| Crystal | System | Method | Remark | Result |
|---|---|---|---|---|
| C dangling bond (backed by three C, a C on a Si site of the top layer) with added NH2 near the interface of SiO2 on the polar faces of 4H-SiC (model 4) | 1.1 Å into the 4H-SiC from interface 1, the Si face, (0001), of 4H-SiC against SiO2 | HSE06 | one site in one model; the site was built around H, so may be tight; a lower structure may be missing; the defect moves or rebonds away from this site; its depth differs with its charge; not checked against measurements | binding energy (positive if bound) relative to a free NH2 radical (charge +1 before and after) 2.30 eV; binding energy (positive if bound) relative to a free NH2 radical (Fermi level at the VBM of 4H-SiC) 2.30 eV |
| near-interface Si dangling bond (3 × N back bonds) with NH$_{2}$ added, Si$_{3}$N$_{4}$ on polar GaN faces | 5.1 Å into the amorphous Si3N4 from interface 2, the N face, (000-1), of GaN against Si3N4 | HISS | one site in one model; the site was built around H, so may be tight; a lower structure may be missing; not checked against measurements | binding energy (positive if bound) relative to a free NH2 radical (charge 0 before and after) 4.38 eV; binding energy (positive if bound) relative to a free NH2 radical (Fermi level at the VBM of GaN) 2.46 eV; binding energy (positive if bound) relative to a free NH2 radical (Fermi level at mid-gap of GaN) 4.38 eV; binding energy (positive if bound) relative to a free NH2 radical (Fermi level at the CBM of GaN) 3.80 eV |